Calculations on Cu2GeV [I4/mmm, #139] with MS-PBEl yield a density of states within about 0.2 eV of the Fermi energy of 0.813 states/eV per atom and an average band velocity magnitude at EF of 3.655 10⁵ m/s. Calculations on C8H16N2O8S2 [P-1, #2] with HSE06+D3 yield a computed lowest direct bandgap of 4.797 eV.